Calculated properties

1. Al solute at the Σ5(310)[001] STGB in bcc W, most compressed W substitutional site, solute coverage 1/0.79 nm⁻²: r²SCAN (remark: this method missed its lab check) solute segregation energy, referenced to a substitutional site in bulk W (negative values favour segregation) 0.14 eV